crystal & space group & system & method & remark & result \\
\hline
TaHf3Se6Te2 & P2/m & - & r2SCAN meta-GGA & - & mean density of states in a window of roughly ±0.4 eV centred on EF 0.282 states/eV per atom \\
CuNi3Mn2 & P4/mmm & fixed Mn2Pd3Cu cell & r2SCAN meta-GGA & doubtful: it relaxed to a cell whose proportions differ from the given one's by over 8% & mean density of states in a window of roughly ±0.4 eV centred on EF 0.740 states/eV per atom; maximum phonon frequency at Γ (simulation cell) 175.1 cm-1; largest single-site spin moment (m_max) 4.222 μ_B \\
Cu2HgGeTe3Se & Cm & - & TPSS & - & mean density of states in a window of roughly ±0.4 eV centred on EF 0.145 states/eV per atom \\
Pb7SnSi4 & P1 & - & HSE06 hybrid DFT & - & mean density of states in a window of roughly ±0.4 eV centred on EF 0.330 states/eV per atom \\